Simulation summary

Al2AsPSe6Te2 (P1), constrained to the Ga2AsPSe6Te2 lattice by DFT (PBEsol) (remark: without LO-TO splitting) -> ω_max(Γ) 402 1/cm
Hg6S5Se (C2/m) by DFT (r2SCAN) (remark: without LO-TO splitting) -> ω_max(Γ) 229 1/cm
LaCuSn (F-43m) by DFT (r2SCAN) (remark: without LO-TO splitting) -> ω_max(Γ) 146 1/cm
Y6BiO12 (R-3), [0001] axis strained by -2.4%, remaining dimensions unchanged by DFT (r2SCAN) (remark: without LO-TO splitting) -> ω_max(Γ) 659 1/cm